Calculated properties

Formula & Symmetry & Case & Theory & Remark & Result & measured \\
\hline
layered MnLi$_{2}$O$_{3}$ & C2/m, no. 12 & V$_{\mathrm{Li}}$ (q = 0) (site 2 of 3), 36-atom simulation cell, with respect to the elemental phases & DFT-PBEsol & - & formation energy E$_{f}$ 4.13 eV & - \\
sulvanite-type Cu3TaSe4 & P-43m & neutral Se vacancy, 32-atom cell, from the pure elements & DFT-PBEsol & doubtful: it includes the strain energy of another functional's geometry & formation energy E$_{f}$ 4.07 eV & - \\
ordered In$_{0.5}$Ga$_{0.5}$Sb & P3m1, no. 156 & (11-20) surface plane, 6.7 Å thin film & HSEsol & - & E$_{vac}$ − E$_{CBM}$ 4.35 eV & - \\
VMo$_{2}$TiTe$_{8}$ & Pm, no. 6 & freestanding sheet, layer number N = 1 & PBE+D3(BJ) & doubtful & work function 4.80 eV & - \\
Hf4AuCu & C2/m & (100) surface, 17.2 Å film & DFT-PBE & - & specific surface energy 2.63 J/m2 & - \\
TiVO4 & I-4m2 & (100) surface, 5.7 Å film & DFT-PBE & - & work function 4.71 eV & - \\
BiSbS3 & - & sheet & DFT-PBE & - & calculated max. energy gap near E$_{F}$ 0.668 eV; calculated ε(lowest unoccupied) − ε(highest occupied) 0.668 eV & - \\
fcc Ir & Fm-3m & Pd substituting for Ir, 1 in 27 & DFT-PBE & - & unit cell dimension a 3.874 angstrom; average bond length at the dopant site (12 nearest neighbors) 2.761 angstrom; atomic volume change ΔΩ/Ω$_{0}$ 0.152 % & - \\
Ge$_{2}$SiC & P3m1, no. 156 & (11-20) surface plane, 8.7 Å thin film & DFT-PBEsol & - & average nearest-neighbor distance 2.096 angstrom; film thickness measured between the outermost atomic centers 8.845 angstrom; shortest interatomic contact 1.751 angstrom & - \\
Ge$_{3}$N$_{4}$ & I-43d, no. 220 & - & DFT-PBEsol & - & ΔH$_{f}$ -0.11 eV atom⁻¹ & Ge3N4 (phase not stated): formation enthalpy -15.1 kcal/mol, or -0.0935 eV/atom (298 K) \\
In$_{2}$NAs & P3m1, no. 156 & (11-20) surface plane, 7.7 Å thin film & DFT-PBEsol & - & E$_{vac}$ − E$_{CBM}$ 4.55 eV & - \\
NbTa$_{7}$C$_{2}$N$_{2}$ & Pm, no. 6 & - & MS2 & doubtful: it includes the strain energy of another functional's geometry & alloy formation enthalpy from the P21/m parent compounds Nb$_{4}$CN and Ta$_{4}$CN -9.606 meV/atom & - \\
rosiaite-type CaSb$_{2}$O$_{6}$ & - & (11-20) surface plane, 5.3 Å thin film & DFT-HSE06 & - & ionization energy 8.08 eV & - \\
pyrite PdSe$_{2}$ & - & (001) surface plane, 9.2 Å thin film & DFT (LDA) & - & average nearest-neighbor distance 2.439 angstrom; film thickness measured between the outermost atomic centers 7.651 angstrom; shortest interatomic contact 2.380 angstrom & - \\
ε-TaN & P-62m, no. 189 & C$_{\mathrm{N}}$, 1/18 substitution & DFT-PBEsol & - & substitution energy 1.60 eV & - \\
NbSnS2 & P63/mmc & P substituting for S, 1 in 16 & DFT-PBEsol & doubtful & density of electronic states g(E) within roughly 0.4 eV on either side of the Fermi level 0.363 states/eV per atom & - \\
SrAgCuSi & R3m & (11-20) surface, 8.4 Å film & DFT-PBEsol & doubtful: it includes the strain energy of another functional's geometry & specific surface energy 1.10 J/m2 & - \\
Cd$_{3}$SeTe$_{2}$ & P3m1, no. 156 & V$_{\mathrm{Cd}}$ (q = 0) (next to 3 Se and 1 Te), 24-atom supercell & revPBE & doubtful: the moment doesn't fit the electron count, so bands are partly filled on this k-mesh & total spin magnetic moment of the cell 0.781 μ_B; highest spin magnetic moment among all atomic sites 0.078 μ_B & - \\
scheelite ZrGeO$_{4}$ & - & (001) surface plane, 5.3 Å thin film & DFT-PBEsol & - & E$_{vac}$ − E$_{CBM}$ 3.72 eV & - \\
CdZnS2 & P3m1 & (11-20) surface, 7.9 Å film & PET-OMAD-S (machine-learned potential) & - & specific surface energy 0.35 J/m2 & - \\
ordered Na$_{0.5}$Li$_{0.5}$Cl & P4/mmm, no. 123 & - & PBE+D3(BJ) & - & highest Γ-point phonon frequency of the simulation cell 260.2 cm^-1 & - \\
rock-salt PbSe & Fm-3m & - & DFT-r2SCAN & - & unit cell dimension a 6.182 angstrom; density 8.046 g cm⁻³; average nearest-neighbor distance 3.091 angstrom; Se–neighbour distance averaged over the 6 closest atoms 3.091 angstrom & a = 6.125 Å (cubic), density 8.1 g/cm³ (clausthalite, 288 K) \\
YSc3In3N7 & R3m & - & DFT-PBEsol & - & ΔH$_{f}$ -1.07 eV atom⁻¹ & - \\
K$_{2}$S & Fm-3m, no. 225 & - & DFT-r2SCAN & - & unit cell dimension a 7.409 angstrom; density 1.801 g cm⁻³; average nearest-neighbor distance 3.208 angstrom; shortest interatomic contact 3.208 angstrom & a = 7.39 Å (fluorite, X-ray diffraction), density 1.74 g/cm³ \\
ordered GeS$_{0.25}$Te$_{0.75}$ & Pm, no. 6 & +4.5% in-plane biaxial strain, (010)-oriented (hexagonal parent {11-20}) & rev-vdW-DF2 & - & unit cell dimension a 4.498 angstrom; b 4.041 angstrom; lattice parameter c 12.44 angstrom & - \\
WSiC$_{2}$ & R3m, no. 160 & (11-20) surface plane, 4.6 Å thin film & DFT-PBEsol & - & density of electronic states g(E) within roughly 0.2 eV on either side of the Fermi level 0.436 states/eV per atom & - \\
CoGe & Pm-3m, no. 221 & (110) surface plane, 12.2 Å thin film & AM05 & doubtful: it includes the strain energy of another functional's geometry & specific surface energy 0.86 J/m2 & - \\
4H-SiC & P6$_{3}$mc, no. 186 & (10-10) surface plane, 5.3 Å film with H-terminated surfaces & HSE06@PBE & - & calculated bandgap energy 4.22 eV & bulk SiC (4H, P63mc): band gap 3.3 eV \\
Ti$_{5}$Ge$_{3}$ & P6$_{3}$/mcm, no. 193 & V$_{\mathrm{Ti}}$ (q = 0) (8-fold site), 32-atom supercell, Ti-rich conditions & DFT-PBEsol & - & formation energy E$_{f}$ 2.49 eV & - \\
PtTiSi$_{2}$ & Pmn2$_{1}$, no. 31 & (100) surface plane, 6.0 Å thin film & DFT-r2SCAN & - & calculated bandgap energy 0.00 eV & - \\
MnPbCl$_{2}$I$_{2}$ & P2/m, no. 10 & freestanding sheet, layer count 2 & DFT-r2SCAN & - & ionization energy 6.44 eV & - \\
MoNb & Cmmm, no. 65 & (100) surface plane, 8.0 Å thin film & AM05 & - & work function 3.20 eV & - \\